First-principles data

DFT (PBEsol) gives a free-standing 2D crystal of ordered In0.25Ga0.75S (remark: doubtful) an electron affinity of 3.95 eV.
PET-MAD-S 1.6 (machine-learned potential) gives Zn3PbSn2As2P4 in I212121 a bulk modulus of 63 GPa.
DFT (PBE) predicts that a (10-10) slab of anti-CdI2-type Ta2C (8.1 Å thick film) has a mean distance to the nearest neighbour of 2.152 Å, a distance between the film's outermost nuclei of 6.757 Å and a shortest distance between two atoms of 2.104 Å.
r2SCAN meta-GGA predicts that Li substituting for Cu in Au3Cu in Pm-3m (site fraction 1/8) has a density of states within about 0.4 eV of the Fermi level of 0.280 states/eV per atom.
PET-OMat-S (machine-learned potential) gives Cu substituting for Ga in Li3Ga2 in R-3m (1 in 14) a substitution energy of 0.49 eV.
PET-OMAD-S (machine-learned potential) predicts that Ga4PN3 in P-43m has a volume of 13.3 Å³/atom.
r2SCAN meta-GGA gives ZrTiS2Se2 in Pm (remark: doubtful: it includes the strain energy of another functional's geometry) an energy of formation of -1.50 eV/atom.
DFT (PBE) predicts that HfW in Pm-3m has a density of states within about 0.2 eV of the Fermi level of 1.532 states/eV per atom and a mean Fermi velocity of 5.112 10⁵ m/s.
r2SCAN meta-GGA predicts that Zn4SSeTe2 in Cm has a calculated band gap of 1.44 eV.
DFT (PBEsol) gives Se substituting for N (site 2 of 2) in δ-MoN in P63mc (doped with 12.5% selenium) a density of states within about 0.4 eV of the Fermi level of 0.431 states/eV per atom.
DFT (PBEsol) predicts that a (110) slab of ordered Hf0.5Zr0.5O2 in I41/a (5.4 Å thick film) has an ionization energy of 5.31 eV.
DFT-LDA gives a neutral missing Pd atom in half-Heusler HfPdSn in F-43m (24 atoms per supercell, pure elements as reference) a defect formation energy of 3.06 eV.
DFT (PBEsol) gives a (100) slab of marcasite-type CuSe2 (7.4 Å thick film) a mean distance to the nearest neighbour of 2.367 Å, a distance between the film's outermost nuclei of 6.853 Å and a shortest distance between two atoms of 2.349 Å.
LAK gives TiSn3Se8 in C2/m a density of states within about 0.4 eV of the Fermi level of 0.150 states/eV per atom.
DFT (PBEsol) gives HfZrTi2O8 in P2 an energy of mixing from ZrTiO4 and HfTiO4 in the P2/c structure of 0.164 meV/atom.
r2SCAN meta-GGA gives Au substituting for Cd (site 3 of 4) in Cd6SSe5 in R3 (site fraction 1/12) (remark: doubtful) a net spin moment of the cell of 0.481 μB and a largest spin moment on one atom of 0.109 μB.